The reaction Ga(CH3)3(g) + H* → Ga(CH3)2* + CH4(g) (exchange with a surface group; the two bonds swap partners) at a surface Ge atom on (110) face of germanium capped with hydrogen atoms (1.36 nm² surface cell) was studied in transition-state theory on r²SCAN+rVV10 (remark: not checked against measurements), where its log10 of the rate of crossing the barrier in s⁻¹ (from the gas at 1 Torr, per free site, 300 °C) equals -6.0, its log10 of the rate of crossing the barrier in s⁻¹ (from the gas at 1 Torr, per free site, 400 °C) equals -5.1, its log10 of the rate of crossing the barrier in s⁻¹ (from the gas at 1 Torr, per free site, 500 °C) equals -4.5, its log10 of the rate constant of crossing the barrier in s⁻¹ (from the adsorbed state, 300 °C) equals 2.9, its log10 of the rate constant of crossing the barrier in s⁻¹ (from the adsorbed state, 400 °C) equals 4.2 and its log10 of the rate constant of crossing the barrier in s⁻¹ (from the adsorbed state, 500 °C) equals 5.2.
Within DFT (r2SCAN), a Zn atom (bonded to 4 O; 2.37 Å from the defect) at interstitial H (charge +1; as a hydroxyl; nearest metals Zn at 2.4 Å, Zn at 2.4 Å, Zn at 2.5 Å, Zn at 2.6 Å and Zn at 2.7 Å) in amorphous InZnO_x (In/Zn = 1/5) (remark: such values missed their lab check; a learned potential made the glass; includes a lasting rearrangement of the glass) is found to have a quadrupole coupling C_Q of ⁶⁷Zn of -14.4 MHz and a field-gradient asymmetry η of 0.67.
A Zn atom (bonded to 4 O at 1.91 to 2.17 Å; 2.3 Å from the defect's centre; 0.2 Å into the amorphous HfO2 from the interface) at interstitial H (charge +1; 1.0 Å into the amorphous InGaZnO4 from the interface) in a stack of amorphous InGaZnO4 capped with amorphous HfO2 was studied in r²SCAN ΔSCF on HSE06 geometries (remark: atoms' shifts narrowly missed their lab check; one small model of the interface; the band offset between the layers probably has the wrong sign), where its core-level Zn 2p binding-energy shift (relative to the mean line inside the amorphous InGaZnO4 without the defect) equals -0.29 eV.
Cl on C's site next to Ga on Si's site in 4H-SiC (P63mc) (4H polytype, charge +1, Cs symmetry, atom: the defect's Cl, with 3 Si and 1 Ga as neighbours) was studied in DFT (r2SCAN), where its on-site force constant (stiffest axis, with all other atoms held) equals 12.4 eV/Å², its on-site force constant (middle axis, with all other atoms held) equals 11.7 eV/Å² and its on-site force constant (softest axis, with all other atoms held) equals 9.11 eV/Å².
the reaction Al(CH3)3F* → Al(CH3)3* + F* on Al-terminated Al3Ta(110) precovered with 8.6 C per nm² (1.4 nm² cell) was studied in r²SCAN+rVV10//rev-vdW-DF2 (remark: the same calculation in rev-vdW-DF2 missed its lab check on clean surfaces' barriers; the layer has a lower arrangement that the search missed; the surface itself rearranges; counts from the reactant's rearranged layer; may include a further rebuilding of the surface; the clean surface's value is doubtful; further bonds break past the saddle), where its energy of the transition state less that on the clean surface, both relative to the gas equals -0.84 eV.
the polar Pca2₁ phase of HfO2 with 12.5 cat.% Ti ((111) thin film, in-plane biaxial strain -2%, one Hf28Ti4O64 quasirandom supercell, homogeneous ferroelectric switching along the Pbcm path in which O²⁻ penetrates the cation planes) was studied in r²SCAN+rVV10, where its volume per cation site (at the transition state) equals 31.31 Å³ and its calculated band gap (at the transition state) equals 3.50 eV.
An O atom (bonded to 3 Ga; 2.60 Å from the defect) at an O vacancy holding one H (charge -1; as H on metal; the missing O was bonded to 3 Ga; nearest metals Ga at 1.4 Å, Ga at 1.9 Å, Ga at 2.0 Å, Ga at 3.2 Å and Ga at 3.5 Å) in amorphous In-Ga oxide (In:Ga = 1:5) was studied in LAK on r²SCAN geometries (remark: such values missed their lab check; a learned potential made the glass; metals trap two of the electrons, and in HSE06 such forms are almost never as stable as charge +1), where its quadrupole coupling C_Q of ¹⁷O equals 3.89 MHz.
the gas-phase dissociation MgH(NEt2)⁻ → Mg(NEt2) + H⁻ was studied in ωB97M-V//ωB97X-D3(BJ) (remark: not checked against measurements; the ion is at best metastable), where its dissociation energy at 0 K equals 2.35 eV.
A Co interstitial defect (Co_i) in bixbyite Sc2O3 was studied in DFT (r2SCAN), where its Bader charge of the Co atom (defect charge -3) equals -0.42 e.
Within RPBE//rev-vdW-DF2, the decomposition of adsorbed Ni(cyclo[CCHCHCHCH]) to an adsorbed nickel atom and adsorbed cyclo[CCHCHCHCH] on the aluminum-terminated (100) surface of NiAl (remark: this method puts whole depositions too far uphill) is found to have a reaction energy (each species adsorbed separately) of -0.04 eV.
A Ga atom (with a share of the trapped electrons; neighbours O at 1.89, 1.96, 1.97 and 2.17 Å; nearest metal Ga at 2.78 Å; 1.66 Å from the defect) at an O vacancy (charge 0; the missing O was bonded to 3 Ga; nearest metals Ga at 1.4 Å, Ga at 1.7 Å, Ga at 2.5 Å, Ga at 3.3 Å and Ga at 3.4 Å) in Ga2O3 (amorphous) was studied in HSE06 ΔSCF on r²SCAN geometries (remark: not checked against measurements; a learned potential made the glass), where its core-level Ga 2p binding-energy shift (relative to its element's mean in the defect-free film) equals -0.08 eV.
the gas-phase dissociation AsH2(hmds) → AsH(hmds) + H (hmds: bis(trimethylsilyl)amido) was studied in r²SCAN-D4//ωB97X-D3(BJ) (remark: not checked against measurements), where its bond dissociation energy at 0 K equals 2.74 eV.
Within ωB97M-V/SMD//B3LYP-D4, the reaction of H3PO4 with Ti(OH)3–OTi(OH)3 (model compound for TiO2) that cleaves the Ti–O linkage in aqueous solution (etchant at 1 mol/L, no additional explicit waters, path with prior binding of the new group to the metal) (remark: this method missed its lab check; includes the metal's uptake of water; the metal may hold too few waters; forms with a further bridge, which can be much lower, were left out) is found to have a Gibbs energy of the reactant complex relative to the separated reactants (25 °C) of -10.6 kJ/mol, a Gibbs energy of the first transition state relative to the separated reactants (Ti-O forms, 25 °C) of -5.0 kJ/mol, a Gibbs energy of the first intermediate relative to the separated reactants (with the bond whole and a new group other than water on the metal, 25 °C) of -31.5 kJ/mol, a Gibbs energy of the second transition state relative to the separated reactants (Ti-O forms, 25 °C) of -23.8 kJ/mol, a Gibbs energy of the second intermediate relative to the separated reactants (with the bond whole and a new group other than water on the metal, 25 °C) of -39.7 kJ/mol and a Gibbs energy of the third transition state relative to the separated reactants (Ti-O breaks, 25 °C) of 18.8 kJ/mol.
An ordered monolayer of the thiol C10H5F17S (R-SH → RS* + H*, R = 1H,1H,2H,2H-perfluorodecyl, H* on a surface anion) on bare tetragonal SrTiO3(001), TiO2-ended (1.65 × 10¹⁴ molecules/cm², 1 per cell) was studied in BEEF-vdW on rev-vdW-DF2 geometries (remark: this kind of calculation missed its lab check; such changes were mostly too negative), where its change in work function on coating (the step in the vacuum level, with no band bending) equals 0.25 eV.
One impact of a neutral 50 eV Ar atom on bare a-Al2O3 surface (normal incidence, aimed 0.1 Å from the highest Al atom, along a line passing 0.10 Å from Al 0.5 Å below the top and 1.69 Å from O at the top, slab at 0 K) was studied in r²SCAN molecular dynamics (remark: not checked against measurements; one trajectory, not a mean; a learned potential made the glass), where its number of the slab's bonds left broken (between the atoms that remain, after relaxing) equals 1 and its number of new bonds in the slab (between the atoms that remain, after relaxing) equals 2.
Within RPBE//rev-vdW-DF2, Al(CH3)3* → Al(CH3)2* + CH3* on Rh(211) precovered with 5.6 Cl atoms/nm² (surface cell area 1.07 nm²) (remark: the saddle has no imaginary mode on a rigid slab; the layer rearranges into a higher form than its reference, and a lower one may exist) is found to have an energy of the transition state relative to the gas-phase reactant of 0.40 eV.
Within optB88-vdW//rev-vdW-DF2, the reaction Ir(hfac)(CO)2(g) → Ir(s) + 15/4 C(s) + 5/4 CF4(g) + 2 CO2(g) + HF(g) (hfac: hexafluoroacetylacetonate) (remark: this method missed its lab check, putting depositions too far uphill) is found to have an electronic reaction energy of -3.18 eV, a reaction free energy with each gas at 1 bar (200 °C) of -5.28 eV, a reaction free energy with each gas at 1 bar (300 °C) of -5.68 eV and a reaction free energy with each gas at 1 bar (400 °C) of -6.08 eV.
Within hybrid DFT (HSE06), a Ta–Al defect pair (Ta_Sn–Al_Sn) in rutile SnO2 (P4_2/mnm, tetragonal) (charge +1, spin 1/2, about Cs symmetry, nucleus: Sn with 6 O at 2.05 to 2.10 Å, 4.64 Å from the atom with the most spin, mean of 2 alike) is found to have a net spin on the atom (in its Voronoi cell) of 0.000 electrons, a net s spin on the atom (in its PAW sphere) of -0.001 electrons and a net d spin on the atom (in its PAW sphere) of 0.001 electrons.
Within rev-vdW-DF2, inward migration of atomic sulfur at the (0001) surface of ruthenium (S at 1.7 atoms/nm², initial state the most stable surface site, final state the most stable site 2.15–4.3 Å beneath the surface) (remark: not checked against measurements; the saddle leads to a state with a displaced host atom) is found to have an overall barrier (without zero-point energy) of 6.83 eV and a zero-point correction to the barrier of 0.01 eV.
Mn substituting for Nb (Mn_Nb) in Nb4N3 (I4/mmm, tetragonal) (most stable of the symmetry-inequivalent sites) was studied in optB86b-vdW on r²SCAN geometries (remark: not checked against measurements), where its solution energy (against bulk Mn and bulk Nb) equals 1.84 eV.
Within DFT (r2SCAN), a V_O–Cl complex near the m-HfO2(001)/a-SiO2 interface (z = 0.2 Å into m-HfO2, with z = 0 at interface 1) (remark: one site in one model; the defect moves or rebonds away from this site; includes a wider rearrangement of the stack; its depth differs with its charge; not checked against measurements) is found to have a passivation reaction energy (negative if exothermic) exchanging atoms with Cl2 molecules (Fermi level at mid-gap of monoclinic HfO2) of -1.06 eV and a passivation reaction energy (negative if exothermic) from HCl, releasing 1/2 H2 (Fermi level at mid-gap of monoclinic HfO2) of -0.09 eV.
The reaction OH(surface) + 1/2 Br2(g) → Br(surface) + 1/2 O2(g) + 1/2 H2(g) on hydroxylated monoclinic ZrO2(001) surface bearing 7.5 bridging OH/nm², after 5.6 OH/nm² were substituted by Br (1.07 nm² surface cell) was studied in rev-vdW-DF2//r²SCAN+rVV10 (remark: not checked against measurements), where its mean reaction energy (from zero up to this coverage) equals 2.02 eV.
Within r²SCAN with semicore states, an O atom (bonded to 2 Ga and 1 Zn at 1.83 to 2.01 Å) in amorphous GaZnO_x (Ga/Zn = 1/5) (defect-free, melt-quenched sample 4) (remark: such values missed their lab check; a learned potential made the glass) is found to have a quadrupole coupling C_Q of ¹⁷O of 5.04 MHz.
the gas-phase dissociative ionization e⁻ + InCl(NMe2) → InCl + NMe2⁺ (rearranged) + 2 e⁻ was studied in r²SCAN-D4//ωB97X-D3(BJ) (remark: not checked against measurements), where its thermochemical threshold energy at 0 K equals 6.52 eV.
the reaction 2 MoOCl4(g) + 3 SiH4(g) → Mo(s) + MoO2Cl2(g) + 3 SiCl2(g) + 6 H2(g) was studied in ωB97M-V with measured sublimation enthalpies (remark: this method missed its lab check), where its reaction enthalpy at 298 K equals -1.78 eV.
An O atom (bonded to 3 In and 1 Zn; 3.17 Å from the defect) at an O vacancy holding one H (charge +1; as H on metal; the missing O was bonded to 3 In and 1 Zn; nearest metals In at 2.0 Å, Zn at 2.3 Å, In at 2.4 Å, In at 2.5 Å and Zn at 2.8 Å) in amorphous In-Ga-Zn oxide (In:Ga:Zn = 2:1:3) was studied in HSE06 on r²SCAN geometries (remark: such values missed their lab check; a learned potential made the glass), where its quadrupole coupling C_Q of ¹⁷O equals 2.84 MHz.
Al(CH3)2Cl adsorbed on Al-terminated RuAl(100) precovered with 1.9 tmm per nm² (1.07 nm² cell, tmm: trimethylenemethane) was studied in optB88-vdW//rev-vdW-DF2 (remark: the same calculation in rev-vdW-DF2 missed its lab check on clean surfaces), where its adsorption energy (negative if bound) equals -1.84 eV and its change in adsorption energy from the clean surface (positive if weaker) equals -0.05 eV.
the reaction Hf(N(CH3)2)3(NH2)* → Hf(N(CH3)2)3(NH)* + H* on Hf/N-terminated HfN(100) was studied in optB88-vdW//rev-vdW-DF2 (remark: this method puts whole depositions too far uphill), where its reaction energy (each species adsorbed separately) equals -0.55 eV.
A surface O atom (bonded to H and 3 In; 0.1 Å above the adsorbate-free surface's top heavy atom) beside reacted HF (split into F (on In) and H (on O)) on bare (111) surface of cubic bixbyite In2O3 (adsorbed at an areal density of 0.56/nm²) was studied in r²SCAN+rVV10 (remark: other products may be lower), where its bond length O-H equals 0.96 Å, its shortest bond length O-In equals 2.30 Å and its longest bond length O-In equals 2.33 Å.
Within r²SCAN on HSE06 geometries, Sn on Ga's site next to interstitial F in wurtzite GaN (P63mc) (charge +1, spin 1/2, about C1 symmetry, nucleus: Ga with 4 N at 1.95 to 1.96 Å, 2.68 Å from the atom with the most spin) is found to have a quadrupole coupling eQVzz/h of ⁶⁹Ga of -2.89 MHz and a net spin on the atom (in its Voronoi cell) of -0.003 electrons.
the breaking of the Si-Ge bond in a cluster model of SiGe, Si(OH)3-Ge(SiH3)3, on reaction with OH⁻ in the aqueous phase (associative attack at 1 molar etchant, with 3 more water molecules included explicitly) was studied in ωB97M-V/SMD//B3LYP-D4 (remark: this method missed its lab check; ωB97M-V's barriers for Ge and SiGe are far above those from measured etch rates), where its gas-phase electronic part of the Gibbs energy barrier at 25 °C equals 50.5 kJ/mol, its continuum solvation part of the Gibbs energy barrier at 25 °C equals 7.5 kJ/mol, its zero-point part of the Gibbs energy barrier at 25 °C equals -3.6 kJ/mol, its thermal enthalpy part of the Gibbs energy barrier at 25 °C equals -1.4 kJ/mol and its entropic (-TΔS) part of the Gibbs energy barrier at 25 °C equals 3.5 kJ/mol.
Within LAK on r²SCAN geometries, the F-43m SiGe host with vanadium incorporated at 3.12% of the silicon lattice positions (7.3×10²⁰ cm⁻³) (ordered alloy, periodically repeated neutral dopants, lattice constants fixed at the undoped r2SCAN values, no SOC) (remark: not checked against measurements) is found to have a Fermi level below the valence band edge (undoped host with as many holes in rigid bands) of 0.289 eV and a density of states at the Fermi level (undoped host with as many holes in rigid bands) of 4.1e+21 per eV per cm³.